aniline adsorbed on a free monolayer of MoS2, coverage 0.72 × 10¹⁴ cm⁻², molecular state; r2SCAN+rVV10; Q_Bader(adsorbate), net: 0.07 e; vacuum level shift ΔE_vac due to adsorption: 0.01 eV
Re impurity at the Sigma 3 (112) symmetric tilt boundary about [1-10] in bcc Mo, solute coverage of one atom per 0.73 nm²; RPBE (remark: only its sign in r2SCAN was checked against measurements); Rice-Wang ΔW_sep per solute, most favorable free-surface site on either side of the fracture (< 0 embrittling): 0.08 eV
OH-terminated amorphous SiO2 (4.1 OH nm⁻²), reaction O-H* + MoOCl4 → O-MoOCl3* + HCl at a full inhibitor layer of ethanol (bound by EtOH + OH* → C2H5O* + H2O; 3.4 per nm²), 1.45 nm² slab cell, gas phase at 10 Pa; transition-state theory on optB88-vdW//r2SCAN+rVV10 (remark: not checked against measurements; one patch of a glass that a learned potential made; the slab has a lower form; with estimated vibrations); decadic logarithm of the rate coefficient in s⁻¹ for reaction out of the adsorbed state at 400 °C: -1.6
reaction RuCp(CO)* → Ru(CO)* + (Cp)* on Ru(10-15); r2SCAN+rVV10//rev-vdW-DF2 (remark: the same calculation in rev-vdW-DF2 missed its lab check); E_a from the adsorbed reactant: 0.88 eV